Simulation summary

formula, symmetry, theory, remark, net magnetic moment μ [μB/atom]
NbW₃B₄, P4/mmm, r2SCAN, -, 0.00
PuHf2O6, P21/c, r2SCAN, the magnetic order is undecided, 0.44
AlAs, Pbam, r²SCAN+rVV10, -, 0.00
CrMoCl6, P-31m, PBE, -, 0.00